Simulation summary

* Ta2Be (I4/mcm): r2SCAN + Boltzmann transport (remark: this method missed its lab check; the mean free path is too short for Boltzmann transport to be reliable) EMFP at 295 K, ∥ a (ρλ product / phonon-limited resistivity) 3.85 nm, c-axis electron mean free path at 295 K, ρλ/ρph 4.03 nm, electron mean free path along [100], weighted by contribution to the current, at 295 K 4.27 nm, λe along c (current-weighted, T = 295 K) 4.38 nm